Computed values

an unsupported (001) nanosheet comprising 8 cationic layers of m-HfO<sub>2</sub> (P21/c) (pristine surfaces, 2D lattice optimized, areas of the initial as-cut cell) was studied in one-shot HSE06 on r²SCAN+rVV10 orbitals and geometries (remark: not checked against measurements; the k-mesh can miss a band edge), where its ionisation energy (mean of both faces) equals 8.51 eV, its EA (average of both surfaces) equals 2.82 eV and its theoretical electronic band gap (counting any surface states) equals 5.69 eV.